Calculated properties

When Rh self-diffusion along the coincidence interface of Rh(111) with N-terminated WC-type TaN(0001) (periodic interface cell with 16:13 surface cells, 13.9° between the lattices, TaN strain 1.5% × 1.5%) is calculated with DFT-r2SCAN (remark: this method missed its lab check; an idealized interface; may depend on the cell's width), the change in diffusion activation energy from bulk to boundary (direction of lowest activation energy) is -1.86 eV.